r2SCAN predicts that cleavage through a sheet of Ca on Al sites in the (01-12) plane of Al2O3 [R-3c] (corundum-type structure, 2.05 Ca per nm² or 1 per 2 primitive cells of the plane, neutral cell, cut between atomic planes 1.35 Å apart, with O outermost on both sides) has a cleavage stress σ at an opening of 2.2 Å (unrelaxed) of 3.76 GPa. r2SCAN predicts that cleavage along the (111) plane of MgAl₂O₄ (magnesium aluminate) [Fd3̄m] (spinel, separation between atomic planes spaced 0.58 Å, one face terminated by Mg, the other by Al) has a cleavage stress σ at an opening of 1.4 Å (unrelaxed) of 31.8 GPa, a cleavage stress σ at an opening of 1.9 Å (unrelaxed) of 7.41 GPa, a cleavage stress σ at an opening of 2.6 Å (unrelaxed) of 3.22 GPa and a cleavage stress σ at an opening of 3.6 Å (unrelaxed) of 0.54 GPa. PBEsol gives cleavage along a (0001) plane decorated with B interstitials in Co (cobalt) [P6₃/mmc] (1 B per 4 primitive in-plane unit cells (planar density 4.78 × 10¹⁴ cm⁻²), electrically neutral cell, fracture plane between layers initially 1.98 Å apart) a cleavage stress σ at an opening of 0.25 Å (unrelaxed) of 28.1 GPa, a cleavage stress σ at an opening of 0.45 Å (unrelaxed) of 36.7 GPa, a cleavage stress σ at an opening of 0.58 Å (unrelaxed) of 37.9 GPa, a cleavage stress σ at an opening of 0.65 Å (unrelaxed) of 37.7 GPa, a cleavage stress σ at an opening of 0.9 Å (unrelaxed) of 33.3 GPa and a cleavage stress σ at an opening of 1.4 Å (unrelaxed) of 19.8 GPa. r2SCAN gives decohesion at a (101̄0) layer of carbon atoms substituting for aluminum in AlN (aluminum nitride) [P6₃mc] (WZ phase, C coverage of the plane 1.62 nm⁻² = 1 per 4 primitive surface cells, cell charge q = 0, interlayer distance at the cut 1.79 Å, both surfaces Al–N terminated) a cleavage stress σ at an opening of 2.2 Å (unrelaxed) of 5.41 GPa. r2SCAN predicts that cleavage along the (100) plane of SnCu₃ [Pmmn] (β-Cu3Ti-type (D0a) structure, axis choice b < c < a, separation at an interplanar gap of 1.35 Å, CuSn-terminated on one side, Cu-terminated on the opposite side) has a cleavage stress σ at an opening of 0.15 Å (unrelaxed) of 8.79 GPa, a cleavage stress σ at an opening of 0.3 Å (unrelaxed) of 13.1 GPa, a cleavage stress σ at an opening of 0.45 Å (unrelaxed) of 14.7 GPa, a cleavage stress σ at an opening of 0.6 Å (unrelaxed) of 15.5 GPa, a cleavage stress σ at an opening of 0.8 Å (unrelaxed) of 14.8 GPa and a cleavage stress σ at an opening of 1.05 Å (unrelaxed) of 13.2 GPa. r2SCAN predicts that decohesion at a (0001) layer of zinc atoms substituting for ruthenium in Ru (ruthenium) [P6₃/mmc] (1 Zn per 4 primitive in-plane unit cells (planar density 3.95 × 10¹⁴ cm⁻²), electrically neutral cell, fracture plane between layers initially 2.13 Å apart) (remark: r2SCAN probably overstates the clean faces' magnetism) has a cleavage stress σ at an opening of 0.25 Å (unrelaxed) of 28.6 GPa, a cleavage stress σ at an opening of 0.45 Å (unrelaxed) of 33.8 GPa, a cleavage stress σ at an opening of 0.55 Å (unrelaxed) of 34.3 GPa, a cleavage stress σ at an opening of 0.65 Å (unrelaxed) of 33.8 GPa, a cleavage stress σ at an opening of 0.9 Å (unrelaxed) of 29.6 GPa and a cleavage stress σ at an opening of 1.4 Å (unrelaxed) of 18.5 GPa. r2SCAN predicts that cleavage on the (10-10) plane of Ti2AlC [P63/mmc] (MAX-phase structure, a corrugated cut whose sides interlock by 0.88 Å, with Al outermost on both sides) (remark: r2SCAN probably overstates the clean faces' magnetism; this cut was chosen for its relaxed work, and a flat one may break fewer bonds) has a cleavage stress σ at an opening of 1.05 Å (unrelaxed) of 23.5 GPa, a cleavage stress σ at an opening of 1.4 Å (unrelaxed) of 15.6 GPa, a cleavage stress σ at an opening of 1.9 Å (unrelaxed) of 6.92 GPa, a cleavage stress σ at an opening of 2.6 Å (unrelaxed) of 2.48 GPa and a cleavage stress σ at an opening of 3.6 Å (unrelaxed) of 1.02 GPa. r2SCAN+rVV10 gives cleavage on the (0001) plane of HfSe2 [P-3m1] (1T polytype, cut between atomic planes 3.10 Å apart, with Se outermost on both sides) a cleavage stress σ at an opening of 0.15 Å (unrelaxed) of 0.74 GPa, a cleavage stress σ at an opening of 0.3 Å (unrelaxed) of 1.17 GPa, a cleavage stress σ at an opening of 0.45 Å (unrelaxed) of 1.38 GPa, a cleavage stress σ at an opening of 0.6 Å (unrelaxed) of 1.46 GPa, a cleavage stress σ at an opening of 0.64 Å (unrelaxed) of 1.46 GPa and a cleavage stress σ at an opening of 0.8 Å (unrelaxed) of 1.42 GPa. r2SCAN gives cleavage along the (101̄1) plane of LiTaO₃ (lithium tantalate) [R3c] (LiNbO₃ structure type, corrugated cleavage plane, 0.60 Å interlock, both surfaces O-terminated) (remark: this cut was chosen for its relaxed work, and a flat one may break fewer bonds) a cleavage stress σ at an opening of 0.15 Å (unrelaxed) of 16.7 GPa, a cleavage stress σ at an opening of 0.3 Å (unrelaxed) of 27.2 GPa, a cleavage stress σ at an opening of 0.45 Å (unrelaxed) of 32.9 GPa, a cleavage stress σ at an opening of 0.6 Å (unrelaxed) of 35.4 GPa, a cleavage stress σ at an opening of 0.66 Å (unrelaxed) of 35.4 GPa and a cleavage stress σ at an opening of 0.8 Å (unrelaxed) of 34.7 GPa. r2SCAN predicts that cleavage along the (311) plane of Pt (platinum) [Fm3̄m] (split where the atomic layer spacing is 1.19 Å) (remark: a lower, probably false magnetic state was set aside) has a cleavage stress σ at an opening of 1.05 Å (unrelaxed) of 21.7 GPa, a cleavage stress σ at an opening of 1.4 Å (unrelaxed) of 16.1 GPa, a cleavage stress σ at an opening of 1.9 Å (unrelaxed) of 9.55 GPa, a cleavage stress σ at an opening of 2.6 Å (unrelaxed) of 3.90 GPa and a cleavage stress σ at an opening of 3.6 Å (unrelaxed) of 0.90 GPa. r2SCAN gives cleavage along a (100) plane decorated with B interstitials in Cu (copper) [Fm3̄m] (1 B per 4 primitive in-plane unit cells (planar density 3.92 × 10¹⁴ cm⁻²), electrically neutral cell, fracture plane between layers initially 1.79 Å apart) a cleavage stress σ at an opening of 2.2 Å (unrelaxed) of 3.67 GPa.